Relaxed structures from a DFT study of the ligand transfer F* + HBr → Br* + HF, which hands Br to a top Si atom (originally bonded to 3 O and 1 F) on amorphous SiO2 with 4.1 F per nm²

They can include metastable forms and reference structures, such as a clean host or a free molecule. Learned potentials proposed many of the starting structures, and made any amorphous part.

A slab (BrF6H7O54Si29), relaxed in r2SCAN+rVV10 with the first 43 atoms held:
97
Lattice="12.0481 0 0 -0.1842 12.0409 0 0 0 27.5" pbc="T T F"
H 6.495 8.504 6
H 1.397 2.37 6.221
H 5.891 4.253 6.189
H 11.44 11.547 6.235
O 0.269 11.591 6.618
O 0.771 2.226 6.933
O 8.161 3.645 7.092
H 10.633 4.226 7.212
Si 6.606 3.958 7.436
Si 6.571 8.685 7.449
Si 0.771 0.764 7.654
O 7.192 10.182 7.743
H 2.94 4.14 7.884
Si 9.444 3.98 8.027
O 5.941 2.668 8.148
O 7.549 7.546 8.092
O 5.076 8.57 8.086
O 2.237 0.405 8.21
O 6.488 5.182 8.481
O 9.145 0.083 8.704
O 11.695 0.874 8.784
O 9.067 5.368 8.81
O 3.884 10.753 8.875
O 9.703 2.679 8.951
Si 7.654 6.183 8.968
Si 7.948 10.878 9
Si 3.326 0.06 9.347
Si 10.2 1.178 9.301
Si 2.994 4.342 9.335
Si 4.285 9.267 9.312
Si 5.335 2.545 9.649
O 8.806 9.659 9.647
O 4.435 1.199 9.654
O 2.707 5.875 9.705
O 2.968 8.441 9.835
O 4.384 3.811 9.963
O 1.833 3.47 10.075
O 6.863 11.426 10.101
O 7.36 6.45 10.524
O 5.329 9.28 10.562
Si 2.962 7.071 10.73
O 2.308 11.819 10.685
O 6.532 2.605 10.753
O 10.307 1.103 10.918
Si 9.242 9.62 11.224
O 11.588 3.342 11.381
O 4.442 6.921 11.372
Si 1.153 3.302 11.524
O 8.939 3.236 11.622
O 9.23 8.063 11.606
O 10.683 10.263 11.572
Si 7.02 11.505 11.711
Si 10.341 2.446 11.846
O 1.754 7.091 11.806
Si 7.989 7.06 11.885
Si 5.265 8.244 11.855
Si 7.557 2.471 11.963
O 7.849 0.883 12.116
O 1.635 1.894 12.138
O 8.095 10.367 12.108
Si 2.115 0.35 12.16
O 1.551 4.55 12.477
O 6.707 7.86 12.478
O 5.615 11.346 12.484
O 11.447 6.128 12.683
O 0.694 11.512 12.731
Si 1.021 6.046 12.814
O 8.698 6.001 12.88
O 4.352 8.853 13.031
Si 11.349 10.737 12.985
O 3.434 0.3 13.103
O 10.451 2.076 13.407
O 7.043 2.931 13.422
Si 10.134 6.09 13.644
Si 4.672 11.867 13.711
O 10.253 11.583 13.829
O 11.652 9.412 13.865
Br 4.723 5.259 14.207
O 1.452 6.41 14.319
Si 9.964 0.95 14.458
O 5.679 0.972 14.494
F 10.215 4.777 14.509
O 10.166 7.364 14.633
Si 4.191 9.115 14.61
Si 6.993 1.892 14.673
O 8.38 1.05 14.797
O 4.374 10.704 14.794
O 2.753 8.61 15.112
Si 11.096 8.585 15.135
F 5.314 8.386 15.433
H 5.312 5.152 15.496
Si 1.731 7.436 15.525
F 10.734 1.18 15.804
F 6.805 2.734 15.983
O 0.32 8.074 15.983
F 10.215 9.496 16.058
F 2.331 6.639 16.733

A slab (BrF6H7O54Si29), relaxed in r2SCAN+rVV10 with the first 43 atoms held:
97
Lattice="12.0481 0 0 -0.1842 12.0409 0 0 0 27.5" pbc="T T F"
H 6.495 8.504 6
H 1.397 2.37 6.221
H 5.891 4.253 6.189
H 11.44 11.547 6.235
O 0.269 11.591 6.618
O 0.771 2.226 6.933
O 8.161 3.645 7.092
H 10.633 4.226 7.212
Si 6.606 3.958 7.436
Si 6.571 8.685 7.449
Si 0.771 0.764 7.654
O 7.192 10.182 7.743
H 2.94 4.14 7.884
Si 9.444 3.98 8.027
O 5.941 2.668 8.148
O 7.549 7.546 8.092
O 5.076 8.57 8.086
O 2.237 0.405 8.21
O 6.488 5.182 8.481
O 9.145 0.083 8.704
O 11.695 0.874 8.784
O 9.067 5.368 8.81
O 3.884 10.753 8.875
O 9.703 2.679 8.951
Si 7.654 6.183 8.968
Si 7.948 10.878 9
Si 3.326 0.06 9.347
Si 10.2 1.178 9.301
Si 2.994 4.342 9.335
Si 4.285 9.267 9.312
Si 5.335 2.545 9.649
O 8.806 9.659 9.647
O 4.435 1.199 9.654
O 2.707 5.875 9.705
O 2.968 8.441 9.835
O 4.384 3.811 9.963
O 1.833 3.47 10.075
O 6.863 11.426 10.101
O 7.36 6.45 10.524
O 5.329 9.28 10.562
Si 2.962 7.071 10.73
O 2.308 11.819 10.685
O 6.532 2.605 10.753
O 10.304 1.105 10.918
Si 9.238 9.624 11.225
O 11.588 3.342 11.379
O 4.439 6.92 11.379
Si 1.153 3.298 11.524
O 8.936 3.237 11.631
O 9.223 8.067 11.609
O 10.678 10.266 11.573
Si 7.019 11.51 11.711
Si 10.339 2.447 11.848
O 1.749 7.087 11.802
Si 7.987 7.059 11.886
Si 5.26 8.245 11.854
Si 7.551 2.477 11.969
O 7.845 0.889 12.12
O 1.638 1.891 12.138
O 8.09 10.369 12.108
Si 2.114 0.345 12.162
O 1.554 4.542 12.48
O 6.696 7.846 12.484
O 5.612 11.352 12.478
O 11.467 6.137 12.738
O 0.689 11.512 12.731
Si 1.042 6.04 12.826
O 8.706 5.997 12.872
O 4.335 8.862 13.018
Si 11.342 10.741 12.988
O 3.429 0.284 13.112
O 10.457 2.08 13.408
O 7.018 2.946 13.42
Si 10.127 6.096 13.662
Si 4.676 11.868 13.713
O 10.246 11.589 13.829
O 11.643 9.416 13.869
O 1.543 6.394 14.317
O 5.674 0.981 14.489
Si 9.96 0.957 14.459
F 10.2 4.788 14.535
O 10.13 7.384 14.634
Si 4.183 9.12 14.599
Si 6.985 1.907 14.678
O 8.375 1.067 14.786
O 4.408 10.699 14.798
Si 11.08 8.588 15.135
O 2.731 8.651 15.102
F 5.274 8.31 15.384
Si 1.738 7.453 15.512
F 10.727 1.183 15.806
F 6.801 2.734 15.991
O 0.306 8.036 15.956
F 10.231 9.506 16.076
F 2.361 6.684 16.734
H 4.124 6.972 18.054
Br 5.082 7.567 18.916
